Formula	System	Theory	Remark	Initial-state O 1s binding-energy shift (relative to its element's mean in the defect-free film) [eV]	Initial-state O 1s binding-energy shift (relative to the same atom without the defect) [eV]
amorphous InGaZnO4 of low density (4.75 g/cm³)	O atom (bonded to 2 Ga and 1 Zn; 3.02 Å from the defect) at an O vacancy (charge 0; the missing O was bonded to 2 In and 1 Ga; nearest metals Ga at 1.6 Å, In at 1.8 Å, In at 2.4 Å, Ga at 3.4 Å and In at 3.6 Å)	r2SCAN	not checked against measurements; a learned potential made the glass; with the core hole its sign may differ	0.10	-0.07